DFT results

[GGA-PBEsol] ScOCl, Te substituting for Cl in a sheet, 1 in 8: substitutional energy = 3.48 eV
[GGA-PBEsol] Pt8Ge (I4/mmm), (100) surface, 16.5 Å film: surface energy σ = 1.88 J/m2
[HSE] monoclinic Al3As2In3Sb4 (Cm): heat of formation = -0.27 eV atom⁻¹
[r2SCAN+SOC] tetragonal Nb2Sn (I4/mmm), (001) face, 13.6 Å film: electronic density of states near the Fermi level (within about 0.2 eV) = 0.896 states/eV per atom
[r2SCAN+D3(BJ)-ATM+SOC] monoclinic AsSbSe2Y4 (P2/m), Ge atom occupying an As lattice site (GeAs), 1 in 4: electronic density of states near the Fermi level (within about 0.4 eV) = 0.330 states/eV per atom
[LDA] monoclinic NbS3Se5W3 (Pm), As atom occupying a S lattice site (AsS) (site 2 of 3), 1 in 6 (remark: doubtful: it includes the strain energy of another functional's geometry): substitutional energy = 2.10 eV
[r²SCAN] orthorhombic Hg2MgSSe2 (Cmc2_1), (010) face, 10.9 Å film: valence band maximum below the vacuum level = 5.92 eV
[SevenNet-l3i5 (machine-learned potential)] tetragonal Cr2Mn3V (P4/mmm): V/N = 11.8 Å³ per atom